a-As35Sb31Te13Se21; r²SCAN+rVV10 (remark: a learned potential made the glass); density: 5.355 g/cm³; Young's modulus: 23.2 GPa; mean coordination: 2.76; mean bond length: 2.658 Å; formation energy: 0.0146 eV/atom
amorphous 65.3Al2O3·34.7HfO2; r²SCAN+rVV10 (remark: a learned potential made the glass); density: 4.799 g/cm³; Young's modulus: 153 GPa; mean coordination of the cations: 4.95; mean bond length: 1.887 Å; formation energy: -3.34 eV/atom